Q: What does r2SCAN give for GdRh3B2 [P6/mmm]?
A: The Im ε_inter at ħω = 3 eV is 14 and the Im ε_inter at ħω = 5 eV is 7.5.

Q: What does r2SCAN give for Y₂CuGa₂Ge [P6̄m2]?
A: The Im ε_inter at ħω = 0.5 eV is 28, the Im ε_inter at ħω = 0.75 eV is 28, the Im ε_inter at ħω = 1 eV is 27, the Im ε_inter at ħω = 1.25 eV is 20, the Im ε_inter at ħω = 1.5 eV is 17 and the Im ε_inter at ħω = 2 eV is 13.

Q: What does r2SCAN give for NaAgCu₂Se₂ [P3̄m1]?
A: The Im ε_inter at ħω = 3 eV is 7.8 and the Im ε_inter at ħω = 5 eV is 10.

Q: What does r2SCAN give for Zr₄InAsN₂ [P6̄m2]?
A: The Im ε_inter at ħω = 0.5 eV is 52, the Im ε_inter at ħω = 0.75 eV is 41, the Im ε_inter at ħω = 1 eV is 34, the Im ε_inter at ħω = 1.25 eV is 28, the Im ε_inter at ħω = 1.5 eV is 24 and the Im ε_inter at ħω = 2 eV is 21.

Q: What does r2SCAN give for Ca₄Pd₃Au [P4/mmm]?
A: The Im ε_inter at ħω = 0.5 eV is 30, the Im ε_inter at ħω = 0.75 eV is 35, the Im ε_inter at ħω = 1 eV is 54, the Im ε_inter at ħω = 1.25 eV is 35, the Im ε_inter at ħω = 1.5 eV is 20 and the Im ε_inter at ħω = 2 eV is 7.8.

Q: What does r2SCAN give for NbFeNiRh [Pmmm]?
A: The Im ε_inter at ħω = 0.5 eV is 37, the Im ε_inter at ħω = 0.75 eV is 32, the Im ε_inter at ħω = 1 eV is 25, the Im ε_inter at ħω = 1.25 eV is 30, the Im ε_inter at ħω = 1.5 eV is 39 and the Im ε_inter at ħω = 2 eV is 49.

Q: What does r2SCAN give for La2ZnSi [Fm-3m]?
A: The Im ε_inter at ħω = 3 eV is 11 and the Im ε_inter at ħω = 5 eV is 5.4.

Q: What does r2SCAN give for Ca₃Pd₇Ag₂ [R3̄m]?
A: The Im ε_inter at ħω = 0.5 eV is 38, the Im ε_inter at ħω = 0.75 eV is 31, the Im ε_inter at ħω = 1 eV is 40, the Im ε_inter at ħω = 1.25 eV is 39, the Im ε_inter at ħω = 1.5 eV is 30 and the Im ε_inter at ħω = 2 eV is 18.

Task: estimate the r2SCAN result for LaAg5 [P6/mmm].
Answer: Im ε_inter at ħω = 0.5 eV 44, Im ε_inter at ħω = 0.75 eV 41, Im ε_inter at ħω = 1 eV 30, Im ε_inter at ħω = 1.25 eV 29, Im ε_inter at ħω = 1.5 eV 24 and Im ε_inter at ħω = 2 eV 11

Q: What does r²SCAN+rVV10 give for Sc3ZrSb4 [Cmmm]?
A: The Im ε_inter at ħω = 0.5 eV is 10, the Im ε_inter at ħω = 0.75 eV is 12, the Im ε_inter at ħω = 1 eV is 10, the Im ε_inter at ħω = 1.25 eV is 12, the Im ε_inter at ħω = 1.5 eV is 12 and the Im ε_inter at ħω = 2 eV is 16.

Q: What does r2SCAN give for NiPd₂AuAl₄ [R3̄m]?
A: The Im ε_inter at ħω = 3 eV is 13 and the Im ε_inter at ħω = 5 eV is 6.0.

Q: What does r²SCAN+rVV10 give for Ba₄La₃YTe₈ [R3̄m]?
A: The Im ε_inter at ħω = 0.5 eV is 6.5, the Im ε_inter at ħω = 0.75 eV is 2.4, the Im ε_inter at ħω = 1 eV is 1.1, the Im ε_inter at ħω = 1.25 eV is 1.4, the Im ε_inter at ħω = 1.5 eV is 1.9 and the Im ε_inter at ħω = 2 eV is 1.3.

Q: What does r2SCAN give for Ho2Al3Ge4 [Cmce]?
A: The Im ε_inter at ħω = 0.5 eV is 47, the Im ε_inter at ħω = 0.75 eV is 37, the Im ε_inter at ħω = 1 eV is 42, the Im ε_inter at ħω = 1.25 eV is 44, the Im ε_inter at ħω = 1.5 eV is 43 and the Im ε_inter at ħω = 2 eV is 35.

Task: estimate the r2SCAN result for CaAu₂Ge₂ [I4/mmm].
Answer: Im ε_inter at ħω = 0.5 eV 23, Im ε_inter at ħω = 0.75 eV 19, Im ε_inter at ħω = 1 eV 15, Im ε_inter at ħω = 1.25 eV 9.2, Im ε_inter at ħω = 1.5 eV 7.9 and Im ε_inter at ħω = 2 eV 9.3

Q: What does r2SCAN give for Sc₄GaAlO [Cmcm]?
A: The Im ε_inter at ħω = 0.5 eV is 17, the Im ε_inter at ħω = 0.75 eV is 37, the Im ε_inter at ħω = 1 eV is 46, the Im ε_inter at ħω = 1.25 eV is 35, the Im ε_inter at ħω = 1.5 eV is 24 and the Im ε_inter at ħω = 2 eV is 16.

Task: estimate the r2SCAN result for WPd₂Ag [P4/mmm].
Answer: Im ε_inter at ħω = 3 eV 20 and Im ε_inter at ħω = 5 eV 8.4

Q: What does r2SCAN give for CrMn₂Fe [P4/mmm]?
A: The Im ε_inter at ħω = 3 eV is 23 and the Im ε_inter at ħω = 5 eV is 8.9.

Q: What does r2SCAN give for Y₈Ge₃PSe₄ [R3̄m]?
A: The Im ε_inter at ħω = 3 eV is 8.1 and the Im ε_inter at ħω = 5 eV is 7.2.

Task: estimate the r2SCAN result for CaY₂Al₉ [R3̄m].
Answer: Im ε_inter at ħω = 0.5 eV 128, Im ε_inter at ħω = 0.75 eV 76, Im ε_inter at ħω = 1 eV 55, Im ε_inter at ħω = 1.25 eV 47, Im ε_inter at ħω = 1.5 eV 40 and Im ε_inter at ħω = 2 eV 25

Q: What does r2SCAN give for AgInGaSn [Pmm2]?
A: The Im ε_inter at ħω = 3 eV is 6.8 and the Im ε_inter at ħω = 5 eV is 2.8.

Task: estimate the r2SCAN result for La₂Au₃Al₆ [P6̄2m].
Answer: Im ε_inter at ħω = 3 eV 17 and Im ε_inter at ħω = 5 eV 6.7

Task: estimate the r²SCAN+rVV10 result for SrAlAs [Pnma].
Answer: Im ε_inter at ħω = 3 eV 14 and Im ε_inter at ħω = 5 eV 7.9

Q: What does r2SCAN give for Ca₃RhN₃ [Cmcm]?
A: The Im ε_inter at ħω = 0.5 eV is 3.8, the Im ε_inter at ħω = 0.75 eV is 2.9, the Im ε_inter at ħω = 1 eV is 2.1, the Im ε_inter at ħω = 1.25 eV is 2.6, the Im ε_inter at ħω = 1.5 eV is 2.9 and the Im ε_inter at ħω = 2 eV is 4.3.

Task: estimate the r2SCAN result for CaAg₇Al₅ [Imm2].
Answer: Im ε_inter at ħω = 0.5 eV 119, Im ε_inter at ħω = 0.75 eV 63, Im ε_inter at ħω = 1 eV 46, Im ε_inter at ħω = 1.25 eV 39, Im ε_inter at ħω = 1.5 eV 29 and Im ε_inter at ħω = 2 eV 22

Q: What does r2SCAN give for AlB2-type TaB2 [P6/mmm]?
A: The Im ε_inter at ħω = 0.5 eV is 48, the Im ε_inter at ħω = 0.75 eV is 25, the Im ε_inter at ħω = 1 eV is 21, the Im ε_inter at ħω = 1.25 eV is 17, the Im ε_inter at ħω = 1.5 eV is 17 and the Im ε_inter at ħω = 2 eV is 16.

Q: What does r²SCAN+rVV10 give for Tl₃CuTe₂Se₆ [C2/m]?
A: The Im ε_inter at ħω = 3 eV is 17 and the Im ε_inter at ħω = 5 eV is 3.5.

Task: estimate the r2SCAN result for ZrRuAl₃ [Pm3̄m].
Answer: Im ε_inter at ħω = 0.5 eV 57, Im ε_inter at ħω = 0.75 eV 44, Im ε_inter at ħω = 1 eV 34, Im ε_inter at ħω = 1.25 eV 23, Im ε_inter at ħω = 1.5 eV 23 and Im ε_inter at ħω = 2 eV 20

Q: What does r2SCAN give for Ni4GaAl [C2/m]?
A: The Im ε_inter at ħω = 3 eV is 8.6 and the Im ε_inter at ħω = 5 eV is 9.3.

Task: estimate the r²SCAN+rVV10 result for LaPTe [P2₁/m].
Answer: Im ε_inter at ħω = 0.5 eV 12, Im ε_inter at ħω = 0.75 eV 12, Im ε_inter at ħω = 1 eV 10, Im ε_inter at ħω = 1.25 eV 8.6, Im ε_inter at ħω = 1.5 eV 6.0 and Im ε_inter at ħω = 2 eV 6.3

Q: What does r2SCAN give for VCuAl2 [P4/mmm]?
A: The Im ε_inter at ħω = 3 eV is 14 and the Im ε_inter at ħω = 5 eV is 12.

Q: What does r2SCAN give for Ti₈C₄O₃N [R3̄m]?
A: The Im ε_inter at ħω = 0.5 eV is 60, the Im ε_inter at ħω = 0.75 eV is 18, the Im ε_inter at ħω = 1 eV is 6.9, the Im ε_inter at ħω = 1.25 eV is 8.7, the Im ε_inter at ħω = 1.5 eV is 9.9 and the Im ε_inter at ħω = 2 eV is 8.3.

Q: What does r2SCAN give for Pd3Ga [Cmcm]?
A: The Im ε_inter at ħω = 0.5 eV is 40, the Im ε_inter at ħω = 0.75 eV is 36, the Im ε_inter at ħω = 1 eV is 33, the Im ε_inter at ħω = 1.25 eV is 30, the Im ε_inter at ħω = 1.5 eV is 24 and the Im ε_inter at ħω = 2 eV is 17.